crystal & space group & theory & offset of the lowest direct bandgap above the fundamental bandgap in one-shot GW before excitonic corrections [eV] \\
\hline
ZrGe$_{2}$O$_{6}$ & C2/c, No. 15 & G0W0 from r²SCAN & 0.00 \\
thallium tetracyanoborate & I4$_{1}$/a, No. 88 & G0W0 from r²SCAN & 0.01 \\
wolframite-type scandium niobate & P2/c, No. 13 & G0W0 from r²SCAN & 0.02 \\
Ti(NO3)4 & P21/c & G0W0 from r²SCAN & 0.02 \\
SnHf$_{3}$O$_{8}$ & P1, No. 1 & G0W0 from r²SCAN & 0.00 \\
palladium selenite & C2/m, No. 12 & G0W0 from r²SCAN & 0.00 \\
LuYO$_{4}$ & Cm, No. 8 & G0W0 from r²SCAN & 0.16 \\
calcium-ferrite-type CaGa$_{2}$O$_{4}$ & - & G0W0 from r²SCAN & 0.14 \\
Bi2GeO5 & Cmc21 & G0W0 from r²SCAN & 0.00 \\
Mg$_{2}$SrN$_{2}$ & P$\bar{3}$m1, No. 164 & G0W0 from r²SCAN & 0.00 \\
aluminum tantalate & C2/m, No. 12 & G0W0 from r²SCAN & 0.31 \\
hexagonal GaInO$_{3}$ & - & G0W0 from r²SCAN & 0.30 \\
Te$_{2}$O$_{3}$F$_{2}$ & P$\bar{1}$, No. 2 & G0W0 from r²SCAN & 0.20 \\
LuKO$_{2}$ & R$\bar{3}$m, No. 166 & G0W0 from r²SCAN & 0.00 \\
NbSbO$_{4}$ & P$\bar{1}$, No. 2 & G0W0 from r²SCAN & 0.03 \\
Ba6CeO8 & Fm-3m & G0W0 from r²SCAN & 0.00 \\
Ta$_{2}$ThO$_{7}$ & C2/m, No. 12 & G0W0 from r²SCAN & 0.00 \\
Mg$_{3}$NF$_{3}$ & Pm$\bar{3}$m, No. 221 & G0W0 from r²SCAN & 0.00 \\
YAlGeO5 & Pbam & G0W0 from r²SCAN & 0.05 \\
InBiBa$_{2}$S$_{5}$ & Cmc2$_{1}$, No. 36 & G0W0 from r²SCAN & 0.45 \\
2H-barium nickelate & - & G0W0 from r²SCAN & 0.08 \\
orthorhombic cadmium metastannate & - & G0W0 from r²SCAN & 0.00 \\
ordered In$_{1.5}$Ga$_{0.5}$O$_{3}$ & Ia$\bar{3}$, No. 206 & G0W0 from r²SCAN & 0.08 \\
pyrochlore yttrium dititanate & - & G0W0 from r²SCAN & 0.04 \\